Simulation summary

Ca5PtAg2 in Pbam
functional: r2SCAN meta-GGA
reflectance at 450 nm: 55 %
reflectance at 550 nm: 65 %
reflectance at 633 nm: 70 %
reflectance at 650 nm: 70 %

Pt2CuIn4 in R-3m
functional: r2SCAN meta-GGA
reflectance at 450 nm: 52 %
reflectance at 550 nm: 66 %
reflectance at 633 nm: 70 %
reflectance at 650 nm: 71 %

Ba₂Pt₂Al in R3̄m, No. 166
functional: r2SCAN+rVV10
reflectance at 450 nm: 44 %
reflectance at 550 nm: 41 %
reflectance at 633 nm: 45 %
reflectance at 650 nm: 47 %

ZrTa₄Mn₅ in P4/mmm, No. 123
functional: r2SCAN meta-GGA
reflectance at 450 nm: 60 %
reflectance at 550 nm: 58 %
reflectance at 633 nm: 58 %
reflectance at 650 nm: 58 %

LaRh₆Ge₃As in P6̄m2, No. 187
functional: r2SCAN meta-GGA
reflectance at 450 nm: 52 %
reflectance at 550 nm: 50 %
reflectance at 633 nm: 54 %
reflectance at 650 nm: 54 %

MgAg₂Zn in P4/mmm, No. 123
functional: r2SCAN meta-GGA
reflectance at 450 nm: 68 %
reflectance at 550 nm: 76 %
reflectance at 633 nm: 72 %
reflectance at 650 nm: 72 %

Ca₂MgAu₉Zn₂ in C222, No. 21
functional: r2SCAN meta-GGA
reflectance at 450 nm: 63 %
reflectance at 550 nm: 71 %
reflectance at 633 nm: 70 %
reflectance at 650 nm: 69 %

Mg₂RhBi₂ in I4₁/amd, No. 141
functional: r2SCAN+rVV10
reflectance at 450 nm: 48 %
reflectance at 550 nm: 59 %
reflectance at 633 nm: 61 %
reflectance at 650 nm: 61 %

Y₄Rh₂Cu in R3̄m, No. 166
functional: r2SCAN meta-GGA
reflectance at 450 nm: 39 %
reflectance at 550 nm: 44 %
reflectance at 633 nm: 55 %
reflectance at 650 nm: 57 %

Ba₂RhCu in R3m, No. 160
functional: r2SCAN+rVV10
reflectance at 450 nm: 46 %
reflectance at 550 nm: 45 %
reflectance at 633 nm: 40 %
reflectance at 650 nm: 40 %

Sc₃O₂Se₂ in C2/m, No. 12
functional: r2SCAN meta-GGA
reflectance at 450 nm: 19 %
reflectance at 550 nm: 12 %
reflectance at 633 nm: 11 %
reflectance at 650 nm: 11 %

YFe in P6₃/mmc, No. 194
functional: r2SCAN+rVV10
reflectance at 450 nm: 48 %
reflectance at 550 nm: 47 %
reflectance at 633 nm: 50 %
reflectance at 650 nm: 51 %